First-principles data

HfZrAg (P4/nmm) / WC / near-Fermi-level density of states (DOS, window half-width ≈ 0.4 eV) 0.927 states/eV per atom